DFT results

Crystal, Space group, Case, Theory, Remark, Result
Li8 Sn1, #139, -, OFR2, doubtful: the cell isn't fully relaxed, average DOS within approximately ±0.2 eV of the Fermi level 0.358 states/eV per atom
As2 Si2 Ta1 V1, #99, +1.2% biaxial strain in the (110) plane, GGA-PBEsol, -, average DOS within approximately ±0.2 eV of the Fermi level 0.262 states/eV per atom; strain energy per atom 5.235 meV per atom; mean in-plane normal stress in the tension-positive convention 4.649 GPa
B3 Fe2 Ir1, #155, -, GGA-PBEsol, -, average DOS within approximately ±0.2 eV of the Fermi level 0.522 states/eV per atom; arithmetic mean of the Voigt and Reuss shear moduli 153.5 GPa; Young's modulus (Voigt–Reuss–Hill average) 396.5 GPa; C11 446.1 GPa; C12 239.2 GPa; C13 209.1 GPa
Fe3 In2 Ti1, #123, -, GGA-PBEsol, doubtful, average DOS within approximately ±0.2 eV of the Fermi level 1.230 states/eV per atom
Mo1 Pd4, #139, -, PBEsol+D3(BJ)-ATM, -, average DOS within approximately ±0.2 eV of the Fermi level 1.021 states/eV per atom
Ni5GaP, P4/mmm, "+2% biaxial strain in the (100) plane, other dimensions held", HSE, -, average DOS within approximately ±0.2 eV of the Fermi level 0.102 states/eV per atom; strain energy per atom 11.95 meV per atom; mean in-plane normal stress in the tension-positive convention 8.076 GPa
NbSnS4, P2/m, -, HSE06+D3(BJ), -, average DOS within approximately ±0.2 eV of the Fermi level 0.299 states/eV per atom
B1 Pd1, #141, -, r²SCAN-L, -, average DOS within approximately ±0.2 eV of the Fermi level 0.287 states/eV per atom
Mg1 Pt4 Sn2 Sr1, #166, -, r²SCAN, -, average DOS within approximately ±0.2 eV of the Fermi level 0.327 states/eV per atom
Cu4 Mg1 Ta1, #216, +0.75% biaxial strain in the (001) plane, optB88-vdW, -, average DOS within approximately ±0.2 eV of the Fermi level 0.726 states/eV per atom
C1 Ga2 V6, #139, -, LDA, -, average DOS within approximately ±0.2 eV of the Fermi level 0.819 states/eV per atom
carborundum, #115, +1% biaxial strain in the (001) plane, GFN1-xTB (tight binding), -, average DOS within approximately ±0.2 eV of the Fermi level 0.360 states/eV per atom; strain energy per atom 1.434 meV per atom; mean in-plane normal stress in the tension-positive convention 1.548 GPa
Mg2 O1 Sc6, #225, -1.5% biaxial strain in the (110) plane, r²SCAN, -, average DOS within approximately ±0.2 eV of the Fermi level 0.921 states/eV per atom; strain energy per atom 4.479 meV per atom; mean in-plane normal stress in the tension-positive convention -2.377 GPa
Au1 Ni2 Sn1, #216, on the lattice of Ni2CuSn, LDA, -, average DOS within approximately ±0.2 eV of the Fermi level 0.495 states/eV per atom; avg. Fermi velocity v_F 6.971 10⁵ m/s; maximum local spin moment 0.000 Bohr magnetons
Mn1 Nb5, #123, +2% uniaxial strain along [100], optB88-vdW, -, average DOS within approximately ±0.2 eV of the Fermi level 0.972 states/eV per atom
Al4 Pd5 Y1, #123, +1.5% uniaxial strain along [100], r²SCAN, doubtful, average DOS within approximately ±0.2 eV of the Fermi level 0.371 states/eV per atom
FeRu3, Pmm2, -, GGA-PBEsol, -, average DOS within approximately ±0.2 eV of the Fermi level 0.924 states/eV per atom; avg. Fermi velocity v_F 4.304 10⁵ m/s; arithmetic mean of the Voigt and Reuss shear moduli 198.0 GPa; Young's modulus (Voigt–Reuss–Hill average) 497.0 GPa; VRH Poisson's ratio 0.255; longitudinal wave speed c_L in a polycrystal 7.124 km/s
Al1 Au1 B2 V4, #187, on the lattice of V4AuAlC2, HSE, -, average DOS within approximately ±0.2 eV of the Fermi level 0.289 states/eV per atom
Bi1 In1 S2, #166, -, r²SCAN, -, average DOS within approximately ±0.2 eV of the Fermi level 0.132 states/eV per atom
ordered Ta0.2Nb0.8N, #166, at 4.5 GPa, GGA-PBEsol, -, average DOS within approximately ±0.2 eV of the Fermi level 0.450 states/eV per atom
CuTl5, P4/mmm, -, r²SCAN+SOC, -, average DOS within approximately ±0.2 eV of the Fermi level 0.509 states/eV per atom
Ca1 Cu6 Ga2, #123, on the lattice of CaCu6Si2, BLYP, -, average DOS within approximately ±0.2 eV of the Fermi level 0.346 states/eV per atom
CaAgCl6, R-3m, on the lattice of BaAgCl6, LDA, -, average DOS within approximately ±0.2 eV of the Fermi level 0.358 states/eV per atom
HfN, P-62m, +3% biaxial strain in the (0001) plane, r²SCAN, "doubtful: the average over energy may be far from the value at the Fermi level itself, and can even change the other way", average DOS within approximately ±0.2 eV of the Fermi level 0.619 states/eV per atom